Q: What does HSE06 give for MnFeCo2Ni6 (space group P21/m)?
A: The highest spin moment of any atom is 3.922 μB.